Simulation summary

EAM (force field) predicts that δ-Al₃Pd₂ [P-3m1] (shear strain of +1.12% between the [0001] and [11-20] directions) has an energy relative to the unstrained cell of -0.101 meV/atom and a shear stress of -0.160 GPa.

MACE-MPA-0 (machine-learned potential) predicts that Cr₉W₄ [R-3m] ((0001) in-plane biaxial strain of -2.4%) has a volume of 12.8 Å³/atom.

evGW0@PBEsol gives CuGaSe₄Sn [I-4] a theoretical smallest direct gap of 1.398 eV.

HSE06 gives BaGeS₄Sr [P2₁/m] (uniaxial strain ε = -0.8% along [100]) a lattice constant a of 6.758 Å, a lattice constant b of 6.800 Å, a lattice constant c of 8.581 Å, a density of 3.775 g/cm³, a mean distance to the nearest neighbour of 2.453 Å and a shortest distance from S to its first shell of neighbours of 2.193 Å.

LDA gives Cl₆NiSb [R-3] (at p = 3 GPa) a density of states within about 0.2 eV of the Fermi level of 0.398 states/eV per atom, a spin polarisation near the Fermi level of 72.61 % and a largest spin moment on one atom of 0.664 μB.

WC gives CPbYb₃ [Pm-3m] a theoretical band gap of 0.00 eV.

MS1 predicts that BaMgO₆Sn₂ [R3] has a mean electron mass of 0.30 m_e.

LDA gives Co₃Fe₃MnPt [P4mm] ((001) in-plane biaxial strain of -1%) (remark: not the ground state; doubtful) a volume of 10.5 Å³/atom.

B3PW91 gives AlBa₂BiO₆ [I4/mmm] (in the Sr₂AlBiO₆ lattice) a theoretical smallest direct gap of 2.286 eV.

AM05 predicts that AsB₅P₂Sb₂ [P1] (P1 ordering, 56% unlike pairs) (remark: doubtful: it includes the strain energy of another functional's geometry) has an energy relative to the C2 order of 7.191 meV/atom.

HSE06 gives Hf2MnCdC [P4/mmm] (remark: doubtful: a missing or small moment may come from starting with too little spin, or none) a density of states within about 0.4 eV of the Fermi level of 0.339 states/eV per atom.

rev-vdW-DF2 predicts that HfS₃Se₃Zr₂ [Cm] ((001) in-plane biaxial strain of +1.6%) has a hole mass (harmonic mean over directions) of 0.638 m_e, an energy relative to the unstrained cell of 5.145 meV/atom and a mean in-plane stress, positive in tension of 2.197 GPa.

LDA gives GaTaO4 [Cmmm] an energy of formation of -2.77 eV/atom.

rev-vdW-DF2 predicts that AlBN₂ [P2₁/m] has an energy of formation of 0.01 eV/atom.

WC gives As₃NaZn₄ [R-3m] (remark: doubtful: the gap is so narrow that the bands may be crossed or inverted) a theoretical band gap of 0.10 eV.

r2SCAN gives RuAgF6 [P-31c] a mean electron mass of 3.53 m_e.